Calculated properties

CrSe2Ti (space group P-3m1), (11-20)-oriented surface, 5.4 Å thick film by PBEsol -> work function Φ 4.22 eV
cubic boron arsenide (space group F-43m), (110)-oriented surface, 21.9 Å thick film by PBEsol -> ionization energy 5.07 eV
InN3Y2 (space group Immm), neutral indium monovacancy (V_In), pure-element reservoirs, 30-atom supercell by WC (remark: doubtful: it includes the strain energy of another functional's geometry) -> ΔE_f 4.97 eV
YSc2In2N5 (space group Imm2), (010) surface, 4.6 Å film by r2SCAN -> nearest-neighbor distance averaged over all atoms 2.243 Å, extent of the slab's atomic coordinates along the surface normal 2.699 Å, shortest nearest-neighbor distance 2.167 Å
Ge2SbGaTe5 (space group P3m1), Bi substituting for Sb, 1 in 4 by vdW-DF2 -> electronic density of states near the Fermi level (within about 0.4 eV) 0.330 states/eV per atom
t-tellurium, neutral vacancy (V_Te), pure-element reservoirs, 27-atom supercell by r2SCAN (remark: doubtful: it includes the strain energy of another functional's geometry) -> ΔE_f 0.42 eV; vs measured: Te (P3121): vacancy formation energy = 0.8 eV (single crystal, approximate, from quenched-in acceptor concentration attributed to vacancies, quenching)
BiSbSe2Te, isolated sheet by WC -> conduction band minimum below the vacuum level 4.80 eV
O'3-sodium nickel oxide (space group C2/m), (100)-oriented surface, 5.0 Å thick film by r2SCAN (remark: doubtful: the cells may differ in a second way, such as a distortion that only some of them made, so their differences needn't come from the stated change) -> ionization energy 6.39 eV